DFT results

Q: What does DFT-PBEsol give for monoclinic BaGa2As2 (space group P21/c, no. 14) (-4.5% biaxial strain in the (010) plane, other dimensions held)?
A: The mean nearest-neighbor separation is 2.604 angstrom, the shortest As–X distance (X in the first shell) is 2.452 angstrom and the distance from arsenic to the furthest atom in its first coordination sphere is 2.545 angstrom.

Q: What does SevenNet-0 (machine-learned potential) give for orthorhombic GaB3N2As2 (space group Pmm2, no. 25) (remark: doubtful: it includes the strain energy of another functional's geometry)?
A: The heat of formation is 0.12 eV per atom.

Q: What does PBE0@PBE give for α-PbF2 (space group Pnma)?
A: The computed bandgap is 6.43 eV.
In experiments on PbF2 (phase not stated), the band gap is 5.8 eV (300 K).

Task: estimate the DFT-PBE result for cubic CsFe12Zn (space group Fm-3c, no. 226).
Answer: heat of formation 0.47 eV per atom

Task: estimate the DFT (LDA) result for tetragonal Sn3GeSe4 (space group I4/mmm, no. 139).
Answer: cell volume per atom 24.5 Å³/atom

Task: estimate the MACE-MPA-0 (machine-learned potential) result for monoclinic Sn2GeSiO8 (space group P2/m, no. 10).
Answer: Hill shear modulus 113.2 GPa, isotropic Young's modulus in the Voigt–Reuss–Hill (VRH) scheme 286.5 GPa, ν_VRH 0.266, polycrystalline P-wave velocity 7.659 km s⁻¹, polycrystalline shear wave velocity 4.327 km s⁻¹ and Debye temperature from elastic wave velocities 650.8 K

Q: What does rev-vdW-DF2 give for trigonal Bi2AuAlSe5 (space group P3m1, no. 156) (on the lattice of Y2AuAlSe5) (remark: doubtful)?
A: The density of electronic states g(E) within roughly 0.2 eV on either side of the Fermi level is 0.158 states/eV per atom.

Q: What does LAK give for a two-dimensional structure of In5SbSe9 (on the lattice of Bi5SbSe9)?
A: The EA is 4.94 eV.

Q: What does DFT-PBE give for tetragonal ScZr2C3 (space group I4/mmm, no. 139)?
A: The computed bandgap is 0.00 eV.

Q: What does vdW-DF give for hcp Co (space group P63/mmc, no. 194) (remark: doubtful)?
A: The average Fermi velocity is 3.216 10⁵ m/s.

Task: estimate the DFT (LDA) result for rhombohedral ZrTaSiN (space group R3m, no. 160) (on the lattice of ZrVSiN).
Answer: density of electronic states g(E) within roughly 0.2 eV on either side of the Fermi level 0.500 states/eV per atom and average Fermi velocity 5.229 10⁵ m/s

Q: What does DFT (LDA) give for Ta3VO10 (space group Pm)?
A: The hole eff. mass (directional harmonic avg.) is 2.732 m₀.

Task: estimate the DFT-PBE result for orthorhombic HfTaTiO6 (space group Imm2, no. 44).
Answer: ρ_calc 8.943 g/cm^3, mean nearest-neighbor separation 2.125 angstrom, lattice parameter a 3.546 angstrom, lattice parameter b 4.993 angstrom, lattice constant c 10.56 angstrom and mean bond length between the Ta site and its 8 nearest neighbours 2.126 angstrom

Task: estimate the DFT (LDA) result for monoclinic Bi3AsSeTe5 (space group Cm, no. 8).
Answer: heat of formation -0.17 eV per atom

Task: estimate the WC+U result for cubic Laves phase CaPd2.
Answer: density of electronic states g(E) within roughly 0.2 eV on either side of the Fermi level 0.560 states/eV per atom

Q: What does PBE+D3(BJ) give for trigonal TaHfS2Se2 (space group P3m1, no. 156)?
A: The density of electronic states g(E) within roughly 0.2 eV on either side of the Fermi level is 0.444 states/eV per atom.

Q: What does PBE+U give for orthorhombic Rb3PtMnO4 (space group Cmcm, no. 63)?
A: The largest local spin magnetic moment μ_spin is 3.780 Bohr magnetons.

Task: estimate the DFT-PBE result for hexagonal SnSiO4 (space group P63mc, no. 186) (remark: doubtful: it includes the strain energy of another functional's geometry).
Answer: heat of formation -1.99 eV per atom

Task: estimate the PET-MAD-S 1.6 (machine-learned potential) result for Ga3AlPSb3 (space group Cm).
Answer: heat of formation -0.27 eV per atom

Task: estimate the MACE-MPA-0 (machine-learned potential) result for hexagonal NbMoN2 (space group P63/mmc, no. 194).
Answer: Hill shear modulus 181.8 GPa, isotropic Young's modulus in the Voigt–Reuss–Hill (VRH) scheme 477.1 GPa, elastic stiffness constant C11 666.9 GPa, elastic stiffness constant C12 312.7 GPa, elastic stiffness constant C13 249.4 GPa and elastic stiffness constant C33 869.4 GPa

Q: What does DFT-PBEsol give for rhombohedral InGa2Al2N5 (space group R3m, no. 160) (+3% uniaxial strain along [1-100])?
A: The hole eff. mass (directional harmonic avg.) is 0.586 m₀, the strain energy is 8.073 meV/atom and the σ_uniaxial (tensile > 0) is 7.487 GPa.

Q: What does PET-MAD-S 1.6 (machine-learned potential) give for face-centered cubic Pt?
A: The polycrystalline P-wave velocity is 3.473 km s⁻¹, the polycrystalline shear wave velocity is 1.175 km s⁻¹ and the Debye temperature from elastic wave velocities is 159.8 K.
In the lab, Pt (Fm-3m) shows a longitudinal speed of sound of 4075 m/s (fcc), a transverse speed of sound of 1730 m/s (293 K) and a Debye temperature of 226 K (from elastic constants, derived from measured sound speeds).

Task: estimate the DFT-HSE06 result for trigonal Ge3Si3N8 (space group P31c, no. 159).
Answer: computed bandgap 5.17 eV

Task: estimate the DFT-PBE result for Sc2O2S (space group P63/mmc) (+1.5% uniaxial strain along [1-100], other dimensions held).
Answer: average electron effective mass 0.81 m₀

Task: estimate the MACE-MPA-0 (machine-learned potential) result for trigonal CdHgSTe (space group P3m1, no. 156) (+1.2% uniaxial strain along [0001]).
Answer: strain energy 0.694 meV/atom and σ_uniaxial (tensile > 0) 0.584 GPa

Task: estimate the DFT-r2SCAN result for famatinite-type Cu3AsSe4 (+2% biaxial strain in the (001) plane, other dimensions held).
Answer: density of electronic states g(E) within roughly 0.2 eV on either side of the Fermi level 0.303 states/eV per atom, strain energy 7.121 meV/atom and average in-plane stress (σ_xx + σ_yy)/2 (tensile > 0) 2.673 GPa

Task: estimate the PET-OMat-S (machine-learned potential) result for tetragonal Cu3Ag3Sn2 (space group P4mm, no. 99).
Answer: cell volume per atom 17.2 Å³/atom

Q: What does DFT-PBE give for tetragonal Ba3Ca3AlBiO2 (space group P-4m2, no. 115)?
A: The heat of formation is -1.32 eV per atom.

Q: What does DFT-PBEsol give for trigonal Si3As4 (space group P31c, no. 159) (-3.6% biaxial strain in the (0001) plane) (remark: doubtful)?
A: The strain energy is 18.91 meV/atom.

Task: estimate the DFT-PBEsol result for orthorhombic TaNb (space group Cmmm, no. 65).
Answer: computed bandgap 0.00 eV

Q: What does DFT-PBE give for ScAl3N4 (space group P3m1)?
A: The computed lowest direct bandgap is 3.024 eV.

Task: estimate the DFT-r2SCAN result for a two-dimensional structure of SnSe.
Answer: EA 3.27 eV